DFT results

crystal  space group  functional  volume [Å³ per atom]
intermetallic ThRhAl  #189  DFT (r2SCAN)  21
cadmium beryllium telluride (Cd3BeTe4)  #215  r2SCAN+rVV10  31